Calculated properties

A15 Mo3Ga (Pm-3n, #223) | OFR2 (remark: doubtful: the k-mesh, or the interpolation on it, may be too coarse) | DOS within ~0.4 eV of EF 0.464 states/eV per atom
MgZrCo2Ni2 (Imm2, #44), SL with (m, n) = (1, 1) | HISS (remark: doubtful: the cells may be in different spin or electronic states, so their differences needn't come from the stated change) | DOS within ~0.4 eV of EF 0.257 states/eV per atom | spin polarization ratio near the Fermi energy 40.97 % | max. atomic spin moment ms 1.770 Bohr magnetons